Simulation summary

Experiment gives unstrained AgAlSe2 (chalcopyrite, I-42d) a band gap of 2.55 eV.
Task: estimate the B1WC result for AgAlSe₂ (silver aluminum diselenide) in I4̄2d (on the lattice of AgAlS2).
Answer: theoretical minimum vertical band gap 2.706 eV